Computed values

Compound, Space group, Functional, Average distance from P to its 9 nearest neighbors [angstrom], Average distance from As to its 9 nearest neighbors [angstrom]
monoclinic W4Co4B2AsP, Pm, PBEsol, 2.393, 2.458
Fe6Ni2As3P, Pm, PBEsol, 2.334, 2.402